Calculated properties

| Crystal | Space group | System | Theory | Result |
|---|---|---|---|---|
| Ti₂As | - | (001)-oriented film, about 14 Å thick, with V for the outermost Ti | PBEsol | mean distance to the nearest neighbour 2.581 Å; height between the outermost atoms 11.24 Å; distance from a replaced site to the nearest atom of the rest of the film 2.570 Å |
| TiMo8 | C2/m | (100) surface, 18.0 Å film | r²SCAN | mean distance to the nearest neighbour 2.641 Å; distance between the film's outermost nuclei 17.00 Å; shortest distance between two atoms 2.487 Å |
| In6Sn7 | R-3m | (10-11) surface, 10.9 Å film | PBEsol | mean distance to the nearest neighbour 3.051 Å; distance between the film's outermost nuclei 9.971 Å; shortest distance between two atoms 2.933 Å |
| hexagonal La₂Cu₃Ga₆ | #189 | (10-10) surface plane, 13.1 Å film | r²SCAN | mean distance to the nearest neighbour 2.586 Å; distance between the film's outermost nuclei 11.08 Å; shortest distance between two atoms 2.356 Å |
| V3S2 | I4/mmm | sheet, 2 layers | r2SCAN+D3(BJ) | mean distance to the nearest neighbour 2.399 Å; height between the outermost atoms 12.49 Å; mean spacing of the layers 7.589 Å |
| L10 CoNi | P4/mmm | (110) surface, 5.1 Å film | PBEsol | mean distance to the nearest neighbour 2.397 Å; distance between the film's outermost nuclei 3.375 Å; shortest distance between two atoms 2.390 Å |
| orthorhombic La₃Cu | #44 | (100) surface plane, 9.0 Å film | r²SCAN | mean distance to the nearest neighbour 3.002 Å; distance between the film's outermost nuclei 7.487 Å; shortest distance between two atoms 2.897 Å |
| orthorhombic MgNiSn₂ | #65 | (100) surface plane, 4.6 Å film | r²SCAN | mean distance to the nearest neighbour 2.586 Å; distance between the film's outermost nuclei 2.302 Å; shortest distance between two atoms 2.584 Å |
| tetragonal rutile VO₂ | - | (101) surface plane, 9.5 Å film | r²SCAN | mean distance to the nearest neighbour 1.771 Å; distance between the film's outermost nuclei 8.680 Å; shortest distance between two atoms 1.665 Å |
| Sc6Se5S | C2/m | (010) surface, 11.4 Å film | r²SCAN | mean distance to the nearest neighbour 2.562 Å; distance between the film's outermost nuclei 9.839 Å; shortest distance between two atoms 2.422 Å |
| monoclinic NaSbS₂ | - | (001) surface plane, 14.2 Å film | HSE06 | mean distance to the nearest neighbour 2.543 Å; distance between the film's outermost nuclei 11.45 Å; shortest distance between two atoms 2.354 Å |
| trigonal TiRu₃Al₂ | #164 | (10-10) surface plane, 11.1 Å film | r²SCAN | mean distance to the nearest neighbour 2.547 Å; distance between the film's outermost nuclei 9.670 Å; shortest distance between two atoms 2.509 Å |